{"formula": "Ba3(CO3)Cl4", "sg": "#62", "xc": "r2SCAN's bands fitted to HSE06's (with spin-orbit coupling)", "bandgap of the input band structure (HSE06 with SOC) [eV]": 6.51}
{"formula": "monoclinic hafnium(IV) oxide", "sg": "#14", "xc": "G0W0@r2SCAN (with r2SCAN's spin-orbit coupling added)", "calculated smallest direct gap from G0W0 with spin-orbit coupling [eV]": 6.28, "calculated energy difference between the lowest direct and fundamental quasiparticle gaps (G₀W₀ including spin–orbit coupling) [eV]": 0.07}
{"formula": "ZrCuSn", "sg": "#62", "xc": "DFT-r2SCAN", "modulus of rigidity (G) [GPa]": 57, "modulus of elasticity in tension [GPa]": 149}
{"formula": "CuAu-ordered InAlAs2", "sg": "#115", "xc": "perturbation theory (r2SCAN)", "high-frequency dielectric constant used as input to AMSET": 9.8}
{"formula": "ScPtP(210)", "sg": "#62", "xc": "DFT-r2SCAN", "work function φ [eV]": 4.0}
{"formula": "chalcopyrite CdGeP2", "sg": "I-42d", "case": "(001) surface", "xc": "r2SCAN+rVV10", "surface energy [J m⁻²]": 1.0}
{"formula": "Bi2AlSe4Br", "sg": "C2/m", "xc": "Boltzmann equation in r2SCAN+rVV10", "wave-like tunneling fraction of the lattice thermal conductivity at 300 K from the Boltzmann transport equation with r2SCAN [%]": 8.00, "κL anisotropy (max/min) at 300 K from the r²SCAN phonon BTE": 4.82, "worst-direction phonon thermal conductivity kph at 300 K (Boltzmann transport, r2SCAN) [W m-1 K-1]": 0.46, "mean relative phonon linewidth at 300 K (BTE, r2SCAN) [%]": 3.30, "κl,avg (300 K, phonon BTE, r2SCAN) [W m-1 K-1]": 1.35}
{"formula": "Sr4PtO6", "sg": "R-3c", "xc": "DFT-HSE06", "phonon thermal conductivity along a at 300 K from the BTE with HSE06 force constants [W m-1 K-1]": 3.13, "lattice contribution to the thermal conductivity along b at 300 K (Boltzmann transport, HSE06 hybrid functional) [W m-1 K-1]": 3.13, "HSE06 lattice thermal conductivity κ_lat in the c direction at 300 K from the phonon Boltzmann equation [W m-1 K-1]": 3.61, "phonon mean-free-path at a normalised accumulated thermal conductivity of 0.5 at 300 K (Peierls–Boltzmann equation, HSE06) [nm]": 18.1, "Tr(κL)/3 of the isotope-pure crystal at 300 K from the phonon Boltzmann equation with HSE06 [W m-1 K-1]": 3.30, "four-phonon scattering rate normalized to the total rate for heat-carrying phonons at 300 K (BTE at the HSE06 level) [%]": 6.0}